DFT results

- gaseous ZnCl2(PMe3), name: dichloro(trimethylphosphine)zinc: r2SCAN-D4//ωB97X-D3(BJ) (remark: not checked against measurements) ionization energy without geometry relaxation 8.84 eV, AIE (cation is a loosely bound fragment complex) 8.39 eV, adiabatic electron affinity EA_ad 0.47 eV, negative-ion vertical detachment energy 1.69 eV
- gaseous chd, name: 1,3-cyclohexadiene: ωB97M-V//ωB97X-D3(BJ) ionization energy without geometry relaxation 8.20 eV, adiabatic ionisation energy 7.93 eV
- gaseous Si(NMe2)(OH), name: (dimethylamido)(hydroxo)silicon: ωB97M-V//ωB97X-D3(BJ) (remark: not checked against measurements) ionization energy without geometry relaxation 8.80 eV, adiabatic ionisation energy 8.31 eV
- gaseous IrCl3, name: iridium trichloride: PBE0-D3(BJ)//ωB97X-D3(BJ) (remark: not checked against measurements) ionization energy without geometry relaxation 9.67 eV, vertical electron affinity (VEA) 3.09 eV
- gaseous Si(NMe2)2(NEtMe), name: bis(dimethylamido)(ethylmethylamido)silicon: ωB97M-V//ωB97X-D3(BJ) (remark: not checked against measurements) ionization energy without geometry relaxation 6.09 eV, adiabatic ionisation energy 4.74 eV, vertical electron affinity (VEA) 0.14 eV, adiabatic electron affinity EA_ad 1.16 eV, negative-ion vertical detachment energy 1.88 eV
- gaseous SiF(NH2)3, name: triaminofluorosilane: CCSD(T)//ωB97X-D3(BJ) (remark: not checked against measurements) ionization energy without geometry relaxation 9.67 eV, adiabatic ionisation energy 9.16 eV
- gaseous Mo(CO)4(N2), name: tetracarbonyl(dinitrogen)molybdenum: B2GP-PLYP-D3(BJ)//ωB97X-D3(BJ) ionization energy without geometry relaxation 8.40 eV
- gaseous CHCl2Br, name: bromodichloromethane: r2SCAN-D4//ωB97X-D3(BJ) (remark: this method's mean absolute error is over its lab check's limit) ionization energy without geometry relaxation 10.38 eV
- gaseous InMe2(NC4H8), name: dimethyl(pyrrolidino)indium: r2SCAN-D4//ωB97X-D3(BJ) (remark: not checked against measurements) ionization energy without geometry relaxation 7.21 eV, adiabatic ionisation energy 6.50 eV, adiabatic electron affinity EA_ad 0.48 eV, negative-ion vertical detachment energy 1.12 eV
- gaseous Si(NCO)4, name: tetrakis(isocyanato)silane: PBE0-D3(BJ)//ωB97X-D3(BJ) (remark: not checked against measurements) ionization energy without geometry relaxation 10.76 eV, adiabatic ionisation energy 10.65 eV, adiabatic electron affinity EA_ad 0.54 eV, negative-ion vertical detachment energy 2.60 eV
- gaseous SiCl(NMe2)2, name: chlorobis(dimethylamido)silicon: r2SCAN-D4//ωB97X-D3(BJ) (remark: not checked against measurements) ionization energy without geometry relaxation 7.13 eV, adiabatic ionisation energy 5.89 eV, vertical electron affinity (VEA) 0.50 eV, adiabatic electron affinity EA_ad 1.44 eV, negative-ion vertical detachment energy 2.09 eV
- gaseous AlHI, name: hydridoiodoaluminium: PBE0-D3(BJ)//ωB97X-D3(BJ) (remark: not checked against measurements) ionization energy without geometry relaxation 8.00 eV, vertical electron affinity (VEA) 1.23 eV, adiabatic electron affinity EA_ad 1.77 eV, negative-ion vertical detachment energy 2.11 eV
- gaseous TeOBr, name: bromooxotellurium: PBE0-D3(BJ)//ωB97X-D3(BJ) (remark: not checked against measurements) ionization energy without geometry relaxation 9.11 eV, adiabatic ionisation energy 9.07 eV, vertical electron affinity (VEA) 1.94 eV
- gaseous SiMe3(dmae), name: (2-dimethylaminoethoxy)trimethylsilane: r2SCAN-D4//ωB97X-D3(BJ) (remark: not checked against measurements) ionization energy without geometry relaxation 7.88 eV, adiabatic ionisation energy 7.06 eV
- gaseous Ga(acac)2, name: bis(acetylacetonato)gallium: B2GP-PLYP-D3(BJ)//ωB97X-D3(BJ) (remark: not checked against measurements) ionization energy without geometry relaxation 4.80 eV, adiabatic ionisation energy 4.44 eV, AEA (anion rearranges) 1.78 eV, VDE of the rearranged anion 3.67 eV
- gaseous Ge2H4, name: digermene: CCSD(T)//ωB97X-D3(BJ) ionization energy without geometry relaxation 8.31 eV